BiLa₂N in R3̄m by r²SCAN+rVV10 (remark: the magnetic order is undecided) => largest atomic magnetic moment 0.02 Bohr magnetons, volume magnetization μ0M 0.02 T, absolute value of the spin polarization at EF 9 %